DFT results

SrCaBr$_2$Cl$_2$ (space group R3m)
functional: rev-vdW-DF2
reciprocal of the direction-averaged inverse hole effective mass: 0.928 m_e

Mg$_2$Ag$_4$SiGeTe$_8$ (space group C2)
functional: DFT-PBEsol
reciprocal of the direction-averaged inverse hole effective mass: 0.158 m_e
MgAg$_2$GeTe$_4$–MgAg$_2$SiTe$_4$ mixing energy (I$\bar{4}$ endmembers as reference): 0.422 meV/atom

In4Se3S (space group C2/m), sheet, 1 layer
functional: PBE+D3(BJ)
reciprocal of the direction-averaged inverse hole effective mass: 4.021 m_e

W$_2$MoS$_3$Se$_3$ (space group Cm), 2D form, 1-layer-thick film
functional: rev-vdW-DF2
reciprocal of the direction-averaged inverse hole effective mass: 0.506 m_e